Computed values

[PBEsol+DMFT] Al₅WCo₄ (P4/mmm): largest persistent d-electron local moment in the paramagnet = 0.231 Bohr magnetons, maximum equal-time d-shell moment = 1.319 Bohr magnetons, mass enhancement m*/m = 1.388
[PET-MAD-S 1.6 (machine-learned potential)] Cs2PbF2I4 (I4/mmm): mean atomic volume = 41 A^3/atom
[SevenNet-l3i5 (machine-learned potential)] Sr₃Ga₂Cu₂O₅Se₂ (I4/mmm): mean atomic volume = 15 A^3/atom
[r2SCAN] AgTaO₃ (C2/m), 1.5 GPa: orientationally averaged effective hole mass (harmonic average) = 1.360 m_0
[rVV10] C₂₈H₂₂O₂S₄ (P2₁/c), 2 GPa: wavenumber of the lowest-lying optical phonon at the Brillouin zone centre (negative if imaginary) = 15.00 1/cm
[PBEsol] Au2InBi2 (P21/m), +1.6% biaxial strain in the (100) plane, other dimensions held: theoretical band gap Eg = 0.0 eV
[LDA] GeMoSe₃Te (Pm): density of electronic states g(E) within roughly 0.2 eV on either side of the Fermi level = 0.465 states/eV per atom
[OFR2] MgHfRh₄Zn₂ (I4mm): theoretical band gap Eg = 0.0 eV
[PBEsol] Pb₂ZnS₂Se (Cmc2₁): me* = 0.37 m_0
[MACE-MPA-0 (machine-learned potential)] LaCeCu2Ge2 (P-6m2): bulk modulus K = 68 GPa
[MS2] SrAu₃Ga₂ (P6/mmm): theoretical band gap Eg = 0.0 eV
[RPA@r2SCAN] Nb₂AgCo₃ (R3̄m): ΔEf = 0.2 eV atom⁻¹